Computed values

Calculations on hole transport in double perovskite strontium magnesium molybdate [I4/m] with HSE06+SOC yield a Seebeck coefficient at 600 K and a carrier concentration of 1e+18 cm⁻³ of 804 μV K⁻¹, a Seebeck coefficient at 600 K and a carrier concentration of 1e+19 cm⁻³ of 606 μV K⁻¹, a Seebeck coefficient at 600 K and a carrier concentration of 1e+20 cm⁻³ of 407 μV K⁻¹ and a Seebeck coefficient at 600 K and a carrier concentration of 1e+21 cm⁻³ of 212 μV K⁻¹.
Calculations on n-type conduction in B20 rhodium silicide with HSE06+SOC yield a Seebeck coefficient at 600 K and a carrier concentration of 1e+18 cm⁻³ of 15 μV K⁻¹, a Seebeck coefficient at 600 K and a carrier concentration of 1e+19 cm⁻³ of 15 μV K⁻¹, a Seebeck coefficient at 600 K and a carrier concentration of 1e+20 cm⁻³ of 9 μV K⁻¹ and a Seebeck coefficient at 600 K and a carrier concentration of 1e+21 cm⁻³ of -36 μV K⁻¹.
With r2SCAN+SOC, we obtain for hole transport in stibnite-type bismuth sulfide (remark: The undoped crystal's own electrons and holes change the coefficient by 10 μV/K or more up to 10¹⁸ per cm³ at 900 K, and the second set's often at heavier doping and lower temperature too. Those values hang on the gap, and on giving electrons and holes the same relaxation time. r2SCAN usually makes a gap too narrow. HSE06 gives these bands a gap of 1.46 eV) a Seebeck coefficient at 600 K and a carrier concentration of 1e+18 cm⁻³ of 692 μV K⁻¹, a Seebeck coefficient at 600 K and a carrier concentration of 1e+19 cm⁻³ of 494 μV K⁻¹, a Seebeck coefficient at 600 K and a carrier concentration of 1e+20 cm⁻³ of 299 μV K⁻¹ and a Seebeck coefficient at 600 K and a carrier concentration of 1e+21 cm⁻³ of 138 μV K⁻¹.
Calculations on hole transport in Ba3SrNb2O9 (barium strontium niobium oxide) [P-3m1] with r2SCAN+SOC yield a Seebeck coefficient at 600 K and a carrier concentration of 1e+18 cm⁻³ of 834 μV K⁻¹, a Seebeck coefficient at 600 K and a carrier concentration of 1e+19 cm⁻³ of 636 μV K⁻¹, a Seebeck coefficient at 600 K and a carrier concentration of 1e+20 cm⁻³ of 438 μV K⁻¹ and a Seebeck coefficient at 600 K and a carrier concentration of 1e+21 cm⁻³ of 242 μV K⁻¹.